Calculated properties

elementary step AlHBr* + * → AlBr* + H* on W(110)
functional: rev-vdW-DF2
d_TS(Al-H), breaking bond: 2.00 Å
ν_imag of the transition state (magnitude, slab frozen): 314 cm^-1
net charge on the adsorbate at the saddle point (Bader partitioning): -0.29 e
zero-point energy contribution to the forward activation barrier: -0.06 eV

decomposition of chemisorbed or physisorbed AlHBr2 to surface-bound AlBr2 and H on Al/Sc-terminated Al3Sc(111)
functional: rev-vdW-DF2
d_TS(Al-H), breaking bond: 1.90 Å
ν_imag of the transition state (magnitude, slab frozen): 26 cm^-1
net charge on the adsorbate at the saddle point (Bader partitioning): -1.12 e
zero-point energy contribution to the forward activation barrier: -0.04 eV

reaction AlH(iPr-amd)* → Al(iPr-amd)* + H* on Al/Co-terminated CoAl(110), iPr-amd: N,N'-diisopropylacetamidinate
functional: rev-vdW-DF2
remark: the program warned about an electronic state
d_TS(Al-H), breaking bond: 2.39 Å
ν_imag of the transition state (magnitude, slab frozen): 427 cm^-1
net charge on the adsorbate at the saddle point (Bader partitioning): 0.67 e
zero-point energy contribution to the forward activation barrier: -0.05 eV

reaction AlH2(Cp)* → AlH(Cp)* + H* on Al-terminated γ-TiAl(110)
functional: rev-vdW-DF2
remark: the saddle has no imaginary mode on a rigid slab; the path may not begin at the reactant's pose
d_TS(Al-H), breaking bond: 1.97 Å
net charge on the adsorbate at the saddle point (Bader partitioning): -1.43 e
zero-point energy contribution to the forward activation barrier: -0.06 eV

H transfer to the surface, AlH3(N(CH3)3)* → AlH2(N(CH3)3)* + H*, on Co(0001)
functional: rev-vdW-DF2
remark: it probably has a faster way to split
d_TS(Al-H), breaking bond: 2.18 Å
ν_imag of the transition state (magnitude, slab frozen): 453 cm^-1
net charge on the adsorbate at the saddle point (Bader partitioning): 0.70 e

the reaction AlH2F* → AlHF* + H* on Mo(110)
functional: rev-vdW-DF2
d_TS(Al-H), breaking bond: 1.90 Å
ν_imag of the transition state (magnitude, slab frozen): 96 cm^-1
net charge on the adsorbate at the saddle point (Bader partitioning): -0.28 e
zero-point energy contribution to the forward activation barrier: -0.03 eV

reaction AlH3(N(CH3)3)* → AlH2(N(CH3)3)* + H* on Al/Ni-terminated NiAl(110) precovered with 1.2 acac per nm², 1.64 nm² cell, acac: acetylacetonate
functional: rev-vdW-DF2
d_TS(Al-H), breaking bond: 2.43 Å
ν_imag of the transition state (magnitude, slab frozen): 372 cm^-1
net charge on the adsorbate at the saddle point (Bader partitioning): 0.38 e
zero-point energy contribution to the forward activation barrier: -0.05 eV

H transfer to the surface, AlH2(N(CH3)3)* → AlH(N(CH3)3)* + H*, on Cu(111)
functional: rev-vdW-DF2
d_TS(Al-H), breaking bond: 2.16 Å
ν_imag of the transition state (magnitude, slab frozen): 361 cm^-1
net charge on the adsorbate at the saddle point (Bader partitioning): 0.71 e
zero-point energy contribution to the forward activation barrier: -0.07 eV

the reaction AlH(acac)* → Al(acac)* + H* on Al-terminated θ-CuAl2(001), acac: acetylacetonate
functional: rev-vdW-DF2
d_TS(Al-H), breaking bond: 2.85 Å
ν_imag of the transition state (magnitude, slab frozen): 526 cm^-1
net charge on the adsorbate at the saddle point (Bader partitioning): -2.18 e
zero-point energy contribution to the forward activation barrier: -0.06 eV

Al–H bond scission of AlH* to Al* + H* over Rh(111)
functional: rev-vdW-DF2
remark: an earlier saddle may be higher
d_TS(Al-H), breaking bond: 2.33 Å
ν_imag of the transition state (magnitude, slab frozen): 311 cm^-1
net charge on the adsorbate at the saddle point (Bader partitioning): 1.11 e
zero-point energy contribution to the forward activation barrier: -0.04 eV

step in which adsorbed AlH(CH3)2F and adsorbed TiF3 react to give adsorbed Al(CH3)2F and adsorbed TiHF3 on Al-terminated Al3Ti(110)
functional: rev-vdW-DF2
d_TS(Al-H), breaking bond: 1.94 Å
H-Ti separation at the saddle point for the nascent bond: 2.37 Å
ν_imag of the transition state (magnitude, slab frozen): 59 cm^-1
net charge on the adsorbate at the saddle point (Bader partitioning): -1.91 e
zero-point energy contribution to the forward activation barrier: -0.04 eV

AlH2Cl(ads) → AlHCl(ads) + H(ads) on Al-terminated Al3Ta(110)
functional: rev-vdW-DF2
d_TS(Al-H), breaking bond: 2.53 Å
ν_imag of the transition state (magnitude, slab frozen): 377 cm^-1
net charge on the adsorbate at the saddle point (Bader partitioning): -1.04 e
zero-point energy contribution to the forward activation barrier: -0.09 eV